crystal & symmetry & functional & result \\
\hline
Pa2O4F & R-3m & r²SCAN & interband part of Im ε(ω) at a photon energy of 3 eV 0.34; interband part of Im ε(ω) at a photon energy of 5 eV 6.1 \\
tetragonal Sr₄Sb₂N & I4/mmm & r²SCAN+rVV10 & interband part of Im ε(ω) at a photon energy of 0.5 eV 17; interband part of Im ε(ω) at a photon energy of 0.75 eV 8.1; interband part of Im ε(ω) at a photon energy of 1 eV 4.9; interband part of Im ε(ω) at a photon energy of 1.25 eV 3.0; interband part of Im ε(ω) at a photon energy of 1.5 eV 0.65; interband part of Im ε(ω) at a photon energy of 2 eV 0.61 \\
rhombohedral ZnPt₃O₈ & R-3m & r²SCAN+rVV10 & interband part of Im ε(ω) at a photon energy of 0.5 eV 9.8; interband part of Im ε(ω) at a photon energy of 0.75 eV 6.7; interband part of Im ε(ω) at a photon energy of 1 eV 4.7; interband part of Im ε(ω) at a photon energy of 1.25 eV 4.8; interband part of Im ε(ω) at a photon energy of 1.5 eV 3.6; interband part of Im ε(ω) at a photon energy of 2 eV 2.3 \\
orthorhombic BaInSb & Pnma & r²SCAN+rVV10 & interband part of Im ε(ω) at a photon energy of 0.5 eV 19; interband part of Im ε(ω) at a photon energy of 0.75 eV 7.9; interband part of Im ε(ω) at a photon energy of 1 eV 4.9; interband part of Im ε(ω) at a photon energy of 1.25 eV 6.7; interband part of Im ε(ω) at a photon energy of 1.5 eV 10; interband part of Im ε(ω) at a photon energy of 2 eV 17 \\
tetragonal CuAu₅Bi₄ & I4 & r²SCAN & interband part of Im ε(ω) at a photon energy of 0.5 eV 129; interband part of Im ε(ω) at a photon energy of 0.75 eV 103; interband part of Im ε(ω) at a photon energy of 1 eV 74; interband part of Im ε(ω) at a photon energy of 1.25 eV 47; interband part of Im ε(ω) at a photon energy of 1.5 eV 30; interband part of Im ε(ω) at a photon energy of 2 eV 20 \\
tetragonal V₂FeB₂ & P4/mbm & r²SCAN & interband part of Im ε(ω) at a photon energy of 0.5 eV 66; interband part of Im ε(ω) at a photon energy of 0.75 eV 47; interband part of Im ε(ω) at a photon energy of 1 eV 40; interband part of Im ε(ω) at a photon energy of 1.25 eV 36; interband part of Im ε(ω) at a photon energy of 1.5 eV 32; interband part of Im ε(ω) at a photon energy of 2 eV 23 \\
cubic ScMgAu₂ & Fm-3m & r²SCAN & interband part of Im ε(ω) at a photon energy of 0.5 eV 105; interband part of Im ε(ω) at a photon energy of 0.75 eV 39; interband part of Im ε(ω) at a photon energy of 1 eV 14; interband part of Im ε(ω) at a photon energy of 1.25 eV 7.5; interband part of Im ε(ω) at a photon energy of 1.5 eV 5.1; interband part of Im ε(ω) at a photon energy of 2 eV 5.2 \\
tetragonal Rh₄PdIn₅ & P4/mmm & r²SCAN & interband part of Im ε(ω) at a photon energy of 0.5 eV 68; interband part of Im ε(ω) at a photon energy of 0.75 eV 34; interband part of Im ε(ω) at a photon energy of 1 eV 20; interband part of Im ε(ω) at a photon energy of 1.25 eV 15; interband part of Im ε(ω) at a photon energy of 1.5 eV 13; interband part of Im ε(ω) at a photon energy of 2 eV 12 \\
tetragonal Ca₂Pd₅Sb₂ & P4/mmm & r²SCAN & interband part of Im ε(ω) at a photon energy of 3 eV 8.5; interband part of Im ε(ω) at a photon energy of 5 eV 4.4 \\
ScNbH4 & P4/mmm & r²SCAN & interband part of Im ε(ω) at a photon energy of 3 eV 9.3; interband part of Im ε(ω) at a photon energy of 5 eV 5.1 \\
orthorhombic CaAlSn & Pnma & r²SCAN & interband part of Im ε(ω) at a photon energy of 0.5 eV 36; interband part of Im ε(ω) at a photon energy of 0.75 eV 30; interband part of Im ε(ω) at a photon energy of 1 eV 26; interband part of Im ε(ω) at a photon energy of 1.25 eV 28; interband part of Im ε(ω) at a photon energy of 1.5 eV 29; interband part of Im ε(ω) at a photon energy of 2 eV 20 \\
hexagonal Zr₃NiIr₂Zn₃ & P-62m & r²SCAN & interband part of Im ε(ω) at a photon energy of 0.5 eV 118; interband part of Im ε(ω) at a photon energy of 0.75 eV 54; interband part of Im ε(ω) at a photon energy of 1 eV 46; interband part of Im ε(ω) at a photon energy of 1.25 eV 22; interband part of Im ε(ω) at a photon energy of 1.5 eV 22; interband part of Im ε(ω) at a photon energy of 2 eV 24 \\
hexagonal Ca₂PdZn₂P₃ & P6₃/mmc & r²SCAN & interband part of Im ε(ω) at a photon energy of 0.5 eV 0.82; interband part of Im ε(ω) at a photon energy of 0.75 eV 5.8; interband part of Im ε(ω) at a photon energy of 1 eV 5.7; interband part of Im ε(ω) at a photon energy of 1.25 eV 2.9; interband part of Im ε(ω) at a photon energy of 1.5 eV 1.6; interband part of Im ε(ω) at a photon energy of 2 eV 5.5 \\
tetragonal La₂TiPt₃Si₄ & P-4m2 & r²SCAN & interband part of Im ε(ω) at a photon energy of 3 eV 11; interband part of Im ε(ω) at a photon energy of 5 eV 8.7 \\
monoclinic Hf₂AuGa₃ & Cm & r²SCAN & interband part of Im ε(ω) at a photon energy of 0.5 eV 50; interband part of Im ε(ω) at a photon energy of 0.75 eV 50; interband part of Im ε(ω) at a photon energy of 1 eV 35; interband part of Im ε(ω) at a photon energy of 1.25 eV 26; interband part of Im ε(ω) at a photon energy of 1.5 eV 21; interband part of Im ε(ω) at a photon energy of 2 eV 20 \\
rhombohedral Ta₁₂Cr & R-3m & r²SCAN & interband part of Im ε(ω) at a photon energy of 0.5 eV 74; interband part of Im ε(ω) at a photon energy of 0.75 eV 49; interband part of Im ε(ω) at a photon energy of 1 eV 39; interband part of Im ε(ω) at a photon energy of 1.25 eV 41; interband part of Im ε(ω) at a photon energy of 1.5 eV 43; interband part of Im ε(ω) at a photon energy of 2 eV 33 \\